DFT results

scandium gallium nitride Sc2GaN3 (space group P-3m1), under biaxial strain of +0.5% in the (0001) plane by CHGNet 0.3.0 (machine-learned potential) => energy relative to the unstrained cell 0.491 meV/atom, mean in-plane stress, positive in tension 1.433 GPa
Cs2K3NaH4Br2 (space group Amm2) by DFT-PBEsol => elastic Debye temperature 124.9 K
GaCl2I (space group C2/m), P = 3 GPa by DFT (LDA) (remark: without LO-TO splitting) => highest zone-center phonon frequency 423 cm⁻¹
Mo2WRuCN (space group C2) by DFT-PBEsol => density of states within about 0.4 eV of the Fermi level 0.643 states/eV per atom, highest zone-centre vibration of the computed cell 782.9 cm⁻¹, energy of mixing from Mo3RuCN and W3RuCN in the Imm2 structure 9.011 meV/atom
β-TeO3, P = 4 GPa by DFT-r2SCAN (remark: without LO-TO splitting) => highest zone-center phonon frequency 876 cm⁻¹
copper tungsten sulfide CuWS4 (space group P2/c) by DFT-PBEsol => calculated band gap 0.00 eV
FeGe2 (space group I4/mcm), +0.8% biaxial strain in the (110) plane by DFT-PBEsol => lowest optical phonon at the zone centre (negative if imaginary) 137.5 cm⁻¹
calcium nickel silicide CaNi2Si (space group P63/mmc) by DFT-PBEsol => resistivity from phonons at 300 K (in the basal plane) 8.084 μΩ cm, resistivity from phonons at 300 K (along c) 43.06 μΩ cm, electron-phonon coupling constant λ 0.324, electrons' mean free path at 300 K 9.297 nm
LuScS2BrCl (space group Pmm2) by DFT-r2SCAN => calculated smallest direct gap 2.599 eV
Pd-Mg compound Pd2Mg3 (space group P-3m1) by HISS => density of states within about 0.2 eV of the Fermi level 0.310 states/eV per atom
calcium indium germanide CaIn2Ge2 (space group P-3m1) by PET-OMAD-S (machine-learned potential) => shear modulus (Hill average) 27.72 GPa, Young's modulus (Hill average) 69.99 GPa, elastic constant C11 96.63 GPa, elastic constant C12 40.52 GPa, elastic constant C13 24.57 GPa, elastic constant C33 76.22 GPa
Mg-Y-Cu compound MgYCu2 (space group P4/mmm), lattice fixed to that of MgScCu2 by DFT-r2SCAN => mean distance to the nearest neighbour 2.707 Å, mean distance from the Y site to its 8 nearest neighbours 2.892 Å
Sc-Pt-Ga compound Sc3Pt2Ga (space group P4/mmm) by MACE-MPA-0 (machine-learned potential) => elastic constant C44 55.93 GPa, Poisson's ratio (Hill average) 0.332, longitudinal speed of sound in a polycrystal 4.253 km/s, transverse speed of sound in a polycrystal 2.134 km/s, elastic Debye temperature 270.5 K
chromium aluminum silicide Cr6AlSi (space group P4/mmm) by DFT-PBEsol (remark: doubtful; without LO-TO splitting) => highest zone-center phonon frequency 423 cm⁻¹
Pt-Ni-Cu-Al compound PtNiCuAl3 (space group P4mm) by DFT (LDA) => density of states within about 0.2 eV of the Fermi level 0.306 states/eV per atom
strontium tin lead bromide Sr2SnPbBr8 (space group C2/m) by r2SCAN+rVV10 => hole mass (harmonic mean over directions) 1.141 m_e, highest zone-centre vibration of the computed cell 164.9 cm⁻¹, energy of mixing from SrSnBr4 and SrPbBr4 in the P2/m structure 0.082 meV/atom
L21 ZrRu2Sn by DFT-r2SCAN => lattice constant a 6.439 Å, density 10.25 g/cm³, mean distance to the nearest neighbour 2.788 Å
Cs2InBiI6 (space group R-3) by DFT-HSE06 => calculated smallest direct gap 1.084 eV
BaCaAg2Sn2 (space group C2) by DFT-r2SCAN => calculated band gap 0.00 eV
SnSe2O6 (space group P21/c), under biaxial strain of +1.2% in the (100) plane by DFT-HSE06 => calculated smallest direct gap 5.212 eV, energy relative to the unstrained cell 0.538 meV/atom, mean in-plane stress, positive in tension 0.490 GPa
AgZnPO4 (space group I-4) by DFT-HSE06 => formation energy -1.75 eV per atom
Cs2Ag2TiS4 (space group C222) by DFT-PBEsol => static dielectric constant 9.7
1T-VTe2 (space group P-3m1), +4.5% shear deformation between [1-100] and [11-20] by DFT-r2SCAN => calculated band gap 0.00 eV
BaCrF6 (space group R-3m), at 12 GPa by r2SCAN+SOC => density of states within about 0.2 eV of the Fermi level 0.604 states/eV per atom, largest spin moment on one atom 1.975 μB, largest orbital moment on one atom, in size 0.141 μB